r2SCAN+rVV10 run on CdBiSb (P3m1) finished: spectral extent of optical hyperbolicity = 0.00 eV, avg. Im ε_inter for λ from 800 to 2500 nm = 80
DFT (r2SCAN) run on Ga3In8Sr3 (Immm) finished: spectral extent of optical hyperbolicity = 0.00 eV, avg. Im ε_inter for λ from 800 to 2500 nm = 51
DFT (r2SCAN) run on CuRh3La2Si4 (P-4m2) finished: spectral extent of optical hyperbolicity = 0.00 eV, avg. Im ε_inter for λ from 800 to 2500 nm = 41
r2SCAN+rVV10 run on LaSrTe2 (P-3m1) finished: spectral extent of optical hyperbolicity = 0.26 eV, avg. Im ε_inter for λ from 800 to 2500 nm = 12
DFT (r2SCAN) run on Al2InPd5Ca2 (P4/mbm) finished: spectral extent of optical hyperbolicity = 0.00 eV, avg. Im ε_inter for λ from 800 to 2500 nm = 46
DFT (r2SCAN) run on PuS (R-3m) finished: spectral extent of optical hyperbolicity = 0.00 eV, avg. Im ε_inter for λ from 800 to 2500 nm = 28
r2SCAN+rVV10 run on SnIn4MgSe8 (R3m) finished: spectral extent of optical hyperbolicity = 0.00 eV, avg. Im ε_inter for λ from 800 to 2500 nm = 1.8
DFT (r2SCAN) run on Mg6NiRh5 (Immm) finished: spectral extent of optical hyperbolicity = 0.00 eV, avg. Im ε_inter for λ from 800 to 2500 nm = 17
DFT (r2SCAN) run on SnPt2CaSb (P21/m) finished: spectral extent of optical hyperbolicity = 0.00 eV, avg. Im ε_inter for λ from 800 to 2500 nm = 27
DFT (r2SCAN) run on Pt2Ca2Sr (P4/mbm) finished: spectral extent of optical hyperbolicity = 0.00 eV, avg. Im ε_inter for λ from 800 to 2500 nm = 28
DFT (r2SCAN) run on SrPt2GaGe (P4/nmm) finished: spectral extent of optical hyperbolicity = 0.00 eV, avg. Im ε_inter for λ from 800 to 2500 nm = 38
DFT (r2SCAN) run on In5Ag2Y4 (P2/m) finished: spectral extent of optical hyperbolicity = 0.00 eV, avg. Im ε_inter for λ from 800 to 2500 nm = 34
DFT (r2SCAN) run on Zn2Sb (C2/m) finished: spectral extent of optical hyperbolicity = 0.00 eV, avg. Im ε_inter for λ from 800 to 2500 nm = 45
DFT (r2SCAN) run on Sn5RhCa (P4/mmm) finished: spectral extent of optical hyperbolicity = 0.00 eV, avg. Im ε_inter for λ from 800 to 2500 nm = 55
DFT (r2SCAN) run on RhSc3 (Pnma) finished: spectral extent of optical hyperbolicity = 0.00 eV, avg. Im ε_inter for λ from 800 to 2500 nm = 32
DFT (r2SCAN) run on Ni4Ir2GaSi (P-4m2) finished: spectral extent of optical hyperbolicity = 0.00 eV, avg. Im ε_inter for λ from 800 to 2500 nm = 38